First-principles data

HfMnRuPt in F-43m, 99Ru Mössbauer spectrum
functional: r²SCAN
isomeric shift of ruthenium referred to Ru metal: -0.36 mm/s
e²qQ for Ru: 0.00 mm/s

RuTaAs in F-43m, 99Ru Mössbauer resonance
functional: r²SCAN
isomeric shift of ruthenium referred to Ru metal: -0.19 mm/s
e²qQ for Ru: 0.00 mm/s

Ru4Zr3P4 in Immm, 99Ru Mössbauer resonance
functional: r²SCAN
isomeric shift of ruthenium referred to Ru metal: -0.43 mm/s
e²qQ for Ru: 0.11 mm/s
electric field gradient V_zz at Ru: 1.44 ×10²¹ V/m²
EFG asymmetry (Ru): 1

OsRuCsO6 in Imma, 99Ru Mössbauer resonance
functional: r²SCAN
isomeric shift of ruthenium referred to Ru metal: -0.05 mm/s
e²qQ for Ru: -0.32 mm/s
electric field gradient V_zz at Ru: -4.17 ×10²¹ V/m²
EFG asymmetry (Ru): 0.34

RhRuSrAs2 in I-4m2, 99Ru Mössbauer resonance
functional: r²SCAN
isomeric shift of ruthenium referred to Ru metal: -0.53 mm/s
e²qQ for Ru: 0.04 mm/s
electric field gradient V_zz at Ru: 0.51 ×10²¹ V/m²
EFG asymmetry (Ru): 0.00

Ba2RuN3 in Cmce, 99Ru Mössbauer spectrum
functional: r²SCAN
isomeric shift of ruthenium referred to Ru metal: 0.19 mm/s
e²qQ for Ru: -0.46 mm/s
electric field gradient V_zz at Ru: -5.88 ×10²¹ V/m²
EFG asymmetry (Ru): 0.80

half-Heusler RuVSb, 99Ru Mössbauer resonance
functional: r²SCAN
isomeric shift of ruthenium referred to Ru metal: -0.16 mm/s
e²qQ for Ru: 0.00 mm/s

RuZrY2 in Imm2, 99Ru Mössbauer resonance
functional: r²SCAN
isomeric shift of ruthenium referred to Ru metal: 0.05 mm/s
e²qQ for Ru: -0.88 mm/s
electric field gradient V_zz at Ru: -11.3 ×10²¹ V/m²
EFG asymmetry (Ru): 0.52

Ru2ZrHf in Fm-3m, 99Ru Mössbauer resonance
functional: r²SCAN
isomeric shift of ruthenium referred to Ru metal: -0.07 mm/s
e²qQ for Ru: 0.00 mm/s

GaRuEu in P4/nmm, 99Ru Mössbauer resonance
functional: r²SCAN
isomeric shift of ruthenium referred to Ru metal: -0.47 mm/s
e²qQ for Ru: 0.67 mm/s
electric field gradient V_zz at Ru: 8.68 ×10²¹ V/m²
EFG asymmetry (Ru): 0.00

Pd2IrRuLa8 in P2/m, 99Ru Mössbauer resonance
functional: r²SCAN
isomeric shift of ruthenium referred to Ru metal: 0.41 mm/s
e²qQ for Ru: -0.67 mm/s
electric field gradient V_zz at Ru: -8.68 ×10²¹ V/m²
EFG asymmetry (Ru): 0.75

Ba2NpRuO6 in Fm-3m, 99Ru Mössbauer spectrum
functional: r²SCAN
isomeric shift of ruthenium referred to Ru metal: -0.35 mm/s
e²qQ for Ru: 0.00 mm/s

LiBi2RuO6 in P21/c, 99Ru Mössbauer spectrum
functional: r²SCAN
isomeric shift of ruthenium referred to Ru metal: 0.02 mm/s
e²qQ for Ru: -0.24 mm/s
electric field gradient V_zz at Ru: -3.08 ×10²¹ V/m²
EFG asymmetry (Ru): 0.55

Ru2NiBa3O9 in P-3m1, 99Ru Mössbauer resonance
functional: r²SCAN
isomeric shift of ruthenium referred to Ru metal: -0.04 mm/s
e²qQ for Ru: -0.06 mm/s
electric field gradient V_zz at Ru: -0.77 ×10²¹ V/m²
EFG asymmetry (Ru): 0.00

Ru2ScY in Fm-3m, 99Ru Mössbauer resonance
functional: r²SCAN
isomeric shift of ruthenium referred to Ru metal: -0.18 mm/s
e²qQ for Ru: 0.00 mm/s

CaRu2Ga2B in P4/mmm, 99Ru Mössbauer spectrum
functional: r²SCAN
isomeric shift of ruthenium referred to Ru metal: -0.34 mm/s
e²qQ for Ru: 0.62 mm/s
electric field gradient V_zz at Ru: 8.01 ×10²¹ V/m²
EFG asymmetry (Ru): 0.86

RuFe4Nb in F-43m, 99Ru Mössbauer resonance
functional: r²SCAN
isomeric shift of ruthenium referred to Ru metal: -0.18 mm/s
e²qQ for Ru: 0.00 mm/s

Sm3RuO7 in Amm2, 99Ru Mössbauer spectrum
functional: r²SCAN
isomeric shift of ruthenium referred to Ru metal: 0.05 mm/s
e²qQ for Ru: 0.58 mm/s
electric field gradient V_zz at Ru: 7.47 ×10²¹ V/m²
EFG asymmetry (Ru): 0.02

ZnRuTa in Cmcm, 99Ru Mössbauer resonance
functional: r²SCAN
isomeric shift of ruthenium referred to Ru metal: 0.08 mm/s
e²qQ for Ru: 0.11 mm/s
electric field gradient V_zz at Ru: 1.41 ×10²¹ V/m²
EFG asymmetry (Ru): 0.10

La5RuIr2 in Cm, 99Ru Mössbauer spectrum
functional: r²SCAN
isomeric shift of ruthenium referred to Ru metal: 0.07 mm/s
e²qQ for Ru: 0.19 mm/s
electric field gradient V_zz at Ru: 2.39 ×10²¹ V/m²
EFG asymmetry (Ru): 0.64

KNaRuCl6 in P-31c, 99Ru Mössbauer spectrum
functional: r²SCAN+rVV10
isomeric shift of ruthenium referred to Ru metal: -0.38 mm/s
e²qQ for Ru: 1.66 mm/s
electric field gradient V_zz at Ru: 21.5 ×10²¹ V/m²
EFG asymmetry (Ru): 0.05

Sc4Ru2ZnGa in R-3m, 99Ru Mössbauer spectrum
functional: r²SCAN
isomeric shift of ruthenium referred to Ru metal: 0.08 mm/s
e²qQ for Ru: 0.00 mm/s
electric field gradient V_zz at Ru: -0.057 ×10²¹ V/m²
EFG asymmetry (Ru): 0.00

Rh6RuCo in P4/mmm, 99Ru Mössbauer resonance
functional: r²SCAN
isomeric shift of ruthenium referred to Ru metal: -0.05 mm/s
e²qQ for Ru: 0.04 mm/s
electric field gradient V_zz at Ru: 0.55 ×10²¹ V/m²
EFG asymmetry (Ru): 0.00

Ir4Ru2La9 in P-3c1, 99Ru Mössbauer resonance
functional: r²SCAN
isomeric shift of ruthenium referred to Ru metal: 0.09 mm/s
e²qQ for Ru: -0.45 mm/s
electric field gradient V_zz at Ru: -5.86 ×10²¹ V/m²
EFG asymmetry (Ru): 0.00

RuMgSi in P4/nmm, 99Ru Mössbauer resonance
functional: r²SCAN
isomeric shift of ruthenium referred to Ru metal: -0.33 mm/s
e²qQ for Ru: 0.67 mm/s
electric field gradient V_zz at Ru: 8.71 ×10²¹ V/m²
EFG asymmetry (Ru): 0.00

Ru4CeB4 in I41/acd, 99Ru Mössbauer resonance
functional: r²SCAN
isomeric shift of ruthenium referred to Ru metal: -0.22 mm/s
e²qQ for Ru: -0.39 mm/s
electric field gradient V_zz at Ru: -5.05 ×10²¹ V/m²
EFG asymmetry (Ru): 0.84

RuVAs in P-62m, 99Ru Mössbauer resonance
functional: r²SCAN
isomeric shift of ruthenium referred to Ru metal: -0.43 mm/s

Sn3Rh2RuMg3 in P-62m, 99Ru Mössbauer resonance
functional: r²SCAN
isomeric shift of ruthenium referred to Ru metal: -0.53 mm/s
e²qQ for Ru: 0.72 mm/s
electric field gradient V_zz at Ru: 9.33 ×10²¹ V/m²
EFG asymmetry (Ru): 0.00

ZnCuRuMg in Pmmm, 99Ru Mössbauer resonance
functional: r²SCAN
isomeric shift of ruthenium referred to Ru metal: -0.58 mm/s
e²qQ for Ru: 0.12 mm/s
electric field gradient V_zz at Ru: 1.53 ×10²¹ V/m²
EFG asymmetry (Ru): 0.85

Ru2SrBa3O9 in P-3m1, 99Ru Mössbauer resonance
functional: r²SCAN
isomeric shift of ruthenium referred to Ru metal: 0.06 mm/s
e²qQ for Ru: -0.07 mm/s
electric field gradient V_zz at Ru: -0.92 ×10²¹ V/m²
EFG asymmetry (Ru): 0.00

RuNiScY in F-43m, 99Ru Mössbauer resonance
functional: r²SCAN
isomeric shift of ruthenium referred to Ru metal: 0.04 mm/s
e²qQ for Ru: 0.00 mm/s

Ga3Ru2La in P6/mmm, 99Ru Mössbauer resonance
functional: r²SCAN
isomeric shift of ruthenium referred to Ru metal: -0.50 mm/s
e²qQ for Ru: 0.16 mm/s
electric field gradient V_zz at Ru: 2.10 ×10²¹ V/m²
EFG asymmetry (Ru): 0.00